Au5Cu4 (I4/mmm)
functional: SevenNet-0 (machine-learned potential)
bulk modulus: 141 GPa

Ba<sub>2</sub>Mg<sub>6</sub>Sn<sub>3</sub> (P31m, no. 157)
functional: WC
density of states within about 0.4 eV of the Fermi level: 0.362 states/eV per atom

CScSnZr (P-6m2, no. 187), (11-20) surface, slab thickness = 6.7 Å
functional: PET-OMAD-S (machine-learned potential)
surface energy: 1.77 J/m²

BaPt<sub>4</sub>Si<sub>4</sub> (I4/m, no. 87), (100) surface, slab thickness = 8.4 Å
functional: HSE
computed band gap: 0.00 eV

AsBi<sub>3</sub>S<sub>6</sub> (Cmc2<sub>1</sub>, no. 36), S-site Te (next to 1 As and 3 Bi), 1/24 substitution
functional: HSE
computed widest gap near the Fermi level: 1.864 eV
computed gap between filled and empty levels: 1.864 eV

H<sub>2</sub>SSeY<sub>2</sub> (P-3m1, no. 164), (11-20) surface, slab thickness = 3.8 Å
functional: GGA-PBEsol
computed band gap: 1.35 eV

AlY<sub>4</sub>Zn<sub>3</sub> (R-3m, no. 166), (10-10) surface, slab thickness = 7.2 Å
functional: r2SCAN+D3(BJ)
density of states within about 0.2 eV of the Fermi level: 0.950 states/eV per atom

Au<sub>2</sub>Ga<sub>5</sub>, (001) slab, slab thickness of about 10 Å, surface indexed in the ordered cell
functional: HSE
work function: 4.24 eV

IO<sub>6</sub>RhSr (P312, no. 149)
functional: r2SCAN+rVV10
volume: 13.9 Å³ per atom

cadmium(II) oxide (CdO) (P6<sub>3</sub>/m, no. 176), (0001) surface, slab thickness = 7.4 Å
functional: HSE
surface energy: 0.65 J/m²
experimental value: CdO (Fm-3m): mean surface energy = 0.5 J/m² (rough surface enthalpy from heat of dissolution of powder, heat of solution calorimetry)

AsCuLaMgP (Cm, no. 8)
functional: AM05
remark: doubtful: it includes the strain energy of another functional's geometry
energy of mixing from MgLaCuP2 and MgLaCuAs2 in the P3m1 structure: 4.454 meV/atom

TaSn3S8 (C2/m), sheet, 1 layer
functional: optPBE-vdW
formation energy: -0.58 eV per atom